First-principles data

trigonal MgAl$_2$Ge$_2$ [P$\bar{3}$m1] was studied in DFT-PBE, where its formation enthalpy equals -0.09 eV per atom.
Within DFT-PBE, orthorhombic cesium hexafluoroantimonate [Cmcm] is found to have a formation enthalpy of -2.55 eV per atom.